Computed values

crystal	system	functional	remark	trap energy E$_{T}$ − E$_{V}$ for the +2/+1 transition, with respect to the a-InGaZnO$_{4}$ valence band [eV]	trap energy E$_{T}$ − E$_{V}$ for the +1/0 transition, with respect to the a-InGaZnO$_{4}$ valence band [eV]
V_O with added N near the a-SiO$_{2}$/a-InGaZnO$_{4}$ interface (model 2)	depth in a-InGaZnO$_{4}$ = 6.6 Å, relative to interface 1	HISS	one site in one model; a metastable level in HSE06; a nearby site is lower; a lower state of another sort isn't counted; includes a wider rearrangement of the stack; the same calculation in HSE06 missed its lab check	2.15	2.14